- Ni(CO)4(a) → Ni(CO)3(a) + CO(a) on Si-terminated NiSi2(111) with 2.6 adsorbed N(CH3)2 per nm², surface cell area 1.15 nm²: rev-vdW-DF2 dTS(Ni-C), breaking bond 1.92 angstrom, transition-state imaginary-mode wavenumber with immobile slab atoms, sign dropped 103 cm^-1, net Bader charge of the adsorbate at the transition state -1.49 e, zero-point energy contribution to the forward activation barrier -0.07 eV